{"compound": "Cu2MgY2", "space_group": "#127", "method": "r²SCAN", "localized surface plasmon resonance quality factor −ε1/ε2 at 250 nm": 0.00, "power reflection coefficient at 250 nm [%]": 31, "luminous transmittance in daylight (10 nm film) [%]": 36}